Simulation summary

| crystal | system | functional | length of the shortest adsorbate-to-surface Xe-Mo bond [Å] | length of the shortest adsorbate-to-surface F-Mo bond [Å] |
|---|---|---|---|---|
| XeF₂ on unpassivated, bare Mo(110) | coverage 0.89 per nm², reacted: split into Xe (on Mo) and 2 × F (on Mo), 2 Xe-F bonds opened | r²SCAN+rVV10 | 3.21 | 2.13 |